First-principles data

Q: What does DD-RSH-CAM give for the Pd interstitial (Pdᵢ) in GaAlSb₂ (space group P4̄m2) (atomically ordered alloy) (remark: this charge state isn't settled)?
A: The minimum Pd–Al interatomic distance in charge state +1 is 2.53 Å.